orthorhombic GaInPSb (Pmm2), +1.6% biaxial strain in the (010) plane
functional: PBEsol
longest distance from Sb to its first shell of neighbours: 2.785 Å
strain normal to the (010) plane: -0.932 %

monoclinic AlIn6As5Sb2 (Cm), -0.5% uniaxial strain along [010]
functional: PBEsol
longest distance from Sb to its first shell of neighbours: 2.808 Å
mean transverse strain: 0.140 %